Formula; System; Theory; Remark; Result
alpha-quartz SiO₂; magnesium-for-silicon substitution, charge -2, atom: Si with 4 O at 1.55 to 1.65 Å, 3.1 Å from the defect; r2SCAN meta-GGA; -; "Bader charge of Si (ground state) 3.21 e; change in the Bader charge of Si (from the perfect crystal) -0.02 e"
silicon (100) surface in the 2×1 reconstruction with one fluorine atom bonded to each dimer atom; "surface Si atom (bonded to F and 2 Si, and to C of the adsorbate; 1.4 Å below the adsorbate-free surface's top heavy atom) beside reacted pyridine (inserted into a surface Si-Si bond), coverage 0.85 per nm²"; r2SCAN on r2SCAN+rVV10 geometries; other products may be lower; "Bader charge of Si (ground state) 1.44 e; Bader charge of Si (with the core hole, counting its charge) 0.29 e"